At the HSE06 hybrid DFT level, a pair made of an oxygen interstitial and platinum at a substitutional site in Si (charge +1, spin 1/2, about Cs symmetry, nucleus: Si with 4 Si at 2.35 to 2.36 Å, 5.84 Å from the atom with the most spin, mean of 2 alike) (remark: probably depends on the cell's size; the isotropic part lacks core polarization) shows a principal ²⁹Si hyperfine value (smallest in size) of -5.65 MHz, a principal ²⁹Si hyperfine value (middle in size) of -6.03 MHz and a principal ²⁹Si hyperfine value (largest in size) of -15.9 MHz.
At the HSE06 hybrid DFT level, Ga on Si's site in 4H-SiC in P63mc (4H polytype, charge 0, spin 1/2, on the hexagonal site of Si, about C1 symmetry, nucleus: Si with 4 C at 1.87 to 1.90 Å, 4.86 Å from the atom with the most spin) (remark: rough, as it's sensitive to the k-mesh; the isotropic part lacks core polarization) shows a principal ²⁹Si hyperfine value (smallest in size) of 10.6 MHz, a principal ²⁹Si hyperfine value (middle in size) of 19.1 MHz and a principal ²⁹Si hyperfine value (largest in size) of 19.8 MHz.
According to HSE06 hybrid DFT, a sulfur atom occupying a nitrogen lattice site in β-Si3N4 in P6_3/m (charge -2, spin 1/2, on the N site with 3 Si at a mean 1.74 Å, about C1 symmetry, nucleus: Si with 4 N at 1.69 to 1.75 Å, 5.46 Å from the atom with the most spin) (remark: this charge is never the stable one; the isotropic part lacks core polarization) has a principal ²⁹Si hyperfine value (smallest in size) of -17.0 MHz, a principal ²⁹Si hyperfine value (middle in size) of -17.2 MHz and a principal ²⁹Si hyperfine value (largest in size) of -20.2 MHz.